Within MVS, NaCaYF$_{6}$ [P3] is found to have a m$_{e}$* of 0.62 m_e.
Within r2SCAN+D3(BJ), ordered TlGaS$_{1.5}$Se$_{0.5}$ [R3m] is found to have a m$_{e}$* of 0.11 m_e.
Within rVV10, xenon [P6$_{3}$/mmc] (at 3 GPa) is found to have a m$_{e}$* of 0.29 m_e.
CaMgMo$_{2}$N$_{6}$ [P1] (+2% biaxial strain in the (010) plane) was studied in vdW-DF, where its m$_{e}$* equals 0.76 m_e.
Within r2SCAN, FePTe [P2$_{1}$/c] (remark: doubtful) is found to have a m$_{e}$* of 1.20 m_e.
carbon dioxide-III (+2.4% uniaxial strain along [100]) was studied in GLLB-SC, where its m$_{e}$* equals 0.76 m_e.
Within HSE06, PbCd$_{2}$SSe$_{2}$ [Cm] (on the lattice of HgCd2SSe2) is found to have a m$_{e}$* of 0.52 m_e.
Within r2SCAN, AgH$_{2}$OCl [Pmma] (+2% biaxial strain in the (001) plane) is found to have a m$_{e}$* of 0.38 m_e.
Within vdW-DF2, strontium metaniobate [P-31m] (remark: doubtful) is found to have a m$_{e}$* of 4.97 m_e.
Within r2SCAN, wurtzite magnesium telluride (-4.5% uniaxial strain along [11-20], other dimensions held) is found to have a m$_{e}$* of 0.20 m_e.
titanite-type CaSi$_{2}$O$_{5}$ was studied in r2SCAN, where its m$_{e}$* equals 0.46 m_e.
Within r2SCAN, monoclinic silver carbonate (+0.75% uniaxial strain along [100]) is found to have a m$_{e}$* of 0.72 m_e.